First-principles data

rev-vdW-DF2 predicts that thallium fluoride (space group Cmcm, orthorhombic) has an energy relative to the Pbcm structure of 11.25 meV/atom.